[r²SCAN] Ir3Ni2Sr (P6/mmm): field gradient Vzz (Sr) = 2.03 ×10²¹ V/m², field gradient's asymmetry (Sr) = 0.00, quadrupole coupling size (Sr) = 14.9 MHz, highest NQR line (Sr) = 2.49 MHz, field gradient Vzz (Ni) = -0.94 ×10²¹ V/m², field gradient's asymmetry (Ni) = 0.00
[r²SCAN] SnGaO2 (R-3m): electrons per atom (filled shells, Ga 4s) = 0.5, band centre from the Fermi level (filled shells, Ga 4s) = -7.89 eV, electrons per atom (filled shells, Ga 4p) = 0.7, band centre from the Fermi level (filled shells, Ga 4p) = -5.76 eV, electrons per atom (filled shells, Sn 5s) = 1.4, band centre from the Fermi level (filled shells, Sn 5s) = -6.73 eV
[r²SCAN+rVV10] C3H3CsN2O3S (P2_1/c): energy above hull = 215 meV/atom, cohesive energy = 4.68 eV/atom, density = 2.76 g/cm³
[r²SCAN] Au4Ag3Pd2 (C2/m): volume = 17 Å³/atom